Calculated properties

Compound	Case	Functional	Remark	Result
Langmuir–Hinshelwood step cyclo[CCHCH(O)CHCHCH](a) + O(a) → cyclo[CCH(O)CHCCHCH](a) + OH(a) over W(110)	-	rev-vdW-DF2	-	breaking C-H bond distance at the TS 1.65 Å; length of the forming H-O bond in the transition state 1.12 Å; ν_imag of the transition state (magnitude, slab frozen) 883 cm^-1; net Bader charge on the adsorbate in the activated complex -2.98 e; ZPVE correction to the forward barrier height -0.16 eV
amorphous In-Ga-Zn-O (In:Ga:Zn = 10:1:1)	O atom (of a hydroxyl; neighbours In at 2.24 Å (which has 6 O), In at 2.28 Å (6 O), In at 2.36 Å (6 O); H at 0.974 Å; 0.97 Å from the defect) at interstitial H (charge +1; as a hydroxyl; nearest metals In at 2.5 Å, In at 2.6 Å, In at 2.7 Å, In at 2.9 Å and In at 3.1 Å)	LAK with a full core hole on r2SCAN geometries	such values missed their lab check; a learned potential made the glass; includes a lasting rearrangement of the glass	O K-edge XAS onset shift vs. the same atom in the defect-free structure 2.24 eV; shift of the intensity-weighted mean energy of the O K-edge absorption vs. the same atom with the defect absent 1.03 eV